DFT results

r2SCAN gives Sr2Lu2O5 (P-3m1) a density ρ of 7.59 g/cc, a ΔE vs. competing phases of 188 meV per atom and a cohesive energy per atom of 6.24 eV/atom.

r²SCAN+rVV10 gives Y₂Pt₂Te₅ (P2₁/m) a density ρ of 7.44 g/cc, a ΔE vs. competing phases of 76 meV per atom, a cohesive energy per atom of 4.75 eV/atom and a DOS at E_F of 0.25 per eV per atom.

r2SCAN gives ZnNbN (Amm2) a density ρ of 7.73 g/cc, a ΔE vs. competing phases of 163 meV per atom, a cohesive energy per atom of 4.96 eV/atom and a DOS at E_F of 0.15 per eV per atom.

r²SCAN+rVV10 predicts that Ni₃RuSb₃ (Cmcm) has a density ρ of 9.43 g/cc, a ΔE vs. competing phases of 110 meV per atom, a cohesive energy per atom of 4.38 eV/atom and a DOS at E_F of 0.52 per eV per atom.

r²SCAN+rVV10 predicts that MgSb₂SiTe₆ (R3̄m) has a density ρ of 5.91 g/cc, a ΔE vs. competing phases of 108 meV per atom, a cohesive energy per atom of 2.93 eV/atom and a DOS at E_F of 0.18 per eV per atom.

r2SCAN predicts that AlIr(OH)₆ (P2₁) has a density ρ of 5.34 g/cc, a ΔE vs. competing phases of 44 meV per atom and a cohesive energy per atom of 4.37 eV/atom.

r2SCAN gives MnGaSi (P4/mmm) a density ρ of 6.21 g/cc, a ΔE vs. competing phases of 80 meV per atom, a cohesive energy per atom of 3.73 eV/atom and a DOS at E_F of 0.23 per eV per atom.

r²SCAN+rVV10 predicts that ZnMn₂SiS₅ (P2₁) has a density ρ of 3.19 g/cc, a ΔE vs. competing phases of 32 meV per atom and a cohesive energy per atom of 4.14 eV/atom.

r2SCAN gives Ca4TiAs4 (P-43n) a density ρ of 3.58 g/cc, a ΔE vs. competing phases of -18 meV per atom and a cohesive energy per atom of 4.04 eV/atom.

r2SCAN predicts that ScW₂N₅ (C2/c) has a density ρ of 8.41 g/cc, a ΔE vs. competing phases of 128 meV per atom and a cohesive energy per atom of 6.26 eV/atom.

r²SCAN+rVV10 gives NaLiS (P4/nmm) a density ρ of 1.99 g/cc, a ΔE vs. competing phases of -16 meV per atom and a cohesive energy per atom of 3.35 eV/atom.

r²SCAN+rVV10 predicts that HfTiSbSe₆ (P2₁/m) has a density ρ of 5.99 g/cc, a ΔE vs. competing phases of 45 meV per atom, a cohesive energy per atom of 4.39 eV/atom and a DOS at E_F of 0.18 per eV per atom.